First-principles data

PBE run on Co11Zn6B6 (Pmmm, no. 47) finished: total magnetic moment per atom = 0.00 μB/atom
r²SCAN run on 2H-AgNiO2 (P63/mmc, no. 194) finished: total magnetic moment per atom = 0.25 μB/atom